Hf2ZrS2Se4 (C2/m) by HSE06+D3(BJ) → computed electronic band gap 0.92 eV
rhombohedral ordered Ga0.2Al0.8As0.2Sb0.8 (R3m), (0001) biaxial strain, ε = +3% by HISS → computed electronic band gap 0.44 eV